{"formula": "La12Ni23Rh36Ga", "sg": "P-6m2", "xc": "r2SCAN meta-GGA", "shear modulus [GPa]": 72, "modulus of elasticity [GPa]": 190}